Calculated properties

VGa₃ (C2/m), without spin polarization by r²SCAN → V/N 14.8 Å³/atom
SbO₂F (P2₁/c) by r²SCAN+rVV10 → formation enthalpy -1.79 eV atom⁻¹
CsInSn₂Te₆ (P1) by r²SCAN+rVV10 → V/N 39.3 Å³/atom
FeSbO₃F (Amm2) by r²SCAN+U → theoretical min. direct gap 0.76 eV
Hf8Fe11Co4Zn (C2/m) by r²SCAN → formation enthalpy -0.25 eV atom⁻¹
LuYAl₂O₆ (P2₁/m) by PBE → ρ 6.65 g/cm³, energy above the convex hull of competing phases 28 meV/atom, atomization energy per atom 6.67 eV atom⁻¹
eta-MgZn₂ by r²SCAN → total magnetic moment per atom 0.00 μ_B/atom
LiFe3O6 (R3) by r²SCAN → total magnetic moment per atom 0.30 μ_B/atom
body-centered cubic aluminium by r²SCAN → total magnetic moment per atom 0.00 μ_B/atom
Er2Pd2Be15 (R-3m) by a learned potential, on a structure that the potential relaxed and DFT didn't → volume of the MLFF-optimized structure without DFT optimization 10.87 Å³/atom, MLIP formation energy (MLIP-relaxed structure, no DFT relaxation) -0.214 eV atom⁻¹, MLP-predicted formation energy with respect to competing phases for a structure relaxed by the MLP only, without DFT 101 meV/atom
VPdBe (Pnma) by r²SCAN → largest atom-resolved magnetic moment 0.27 μB, magnetization 0.00 T, magnitude of the spin polarization at the Fermi level 0.0 %, energy change from FM to the most stable non-FM ordering -2 meV per magnetic atom
LaOs₂Ir₄B₂ (I4/mmm) by PBE → ρ 16.08 g/cm³, energy above the convex hull of competing phases 138 meV/atom, atomization energy per atom 7.29 eV atom⁻¹, density of states at the Fermi level 0.43 per eV per atom